According to PBEsol on r2SCAN geometries, dissolved Ga in ZrB2 (P6/mmm) (rich limits set by the pure elements or spontaneous vacancies, ignoring other compounds) (remark: the same calculation in r2SCAN missed its lab check; may not be converged with the cell's size; this route is in doubt) has a Zr-rich equilibrium activation enthalpy of diffusion via V_Zr, with its most stable site as the zero of energy of 14.13 eV and an equilibrium activation energy Q for diffusion via Zr vacancies in the B-rich limit, measured from its lowest-energy site of 6.95 eV.
At the r²SCAN level, germanium impurity atoms dissolved in ZrC (Fm-3m, no. 225) (chemical-potential range limited by precipitation of the pure elements or by vacancies forming spontaneously, without other compounds as competing phases) (remark: this method missed its lab check; this route is in doubt) shows a Zr-rich equilibrium activation enthalpy of diffusion via V_Zr, with its most stable site as the zero of energy of 13.49 eV and an equilibrium activation energy Q for diffusion via Zr vacancies in the C-rich limit, measured from its lowest-energy site of 10.06 eV.
At the RPBE on r2SCAN geometries level, dissolved Sb in ZrN (Fm-3m) (rich limits set by the pure elements or spontaneous vacancies, ignoring other compounds) (remark: the same calculation in r2SCAN missed its lab check) shows a Zr-rich equilibrium activation enthalpy of diffusion via V_Zr, with its most stable site as the zero of energy of 5.61 eV, an equilibrium activation energy Q for diffusion via N vacancies in the Zr-rich limit, measured from its lowest-energy site of 2.66 eV, an equilibrium activation energy Q for diffusion via Zr vacancies in the N-rich limit, measured from its lowest-energy site of 3.40 eV and a N-rich equilibrium activation enthalpy of diffusion via V_N, with its most stable site as the zero of energy of 8.33 eV.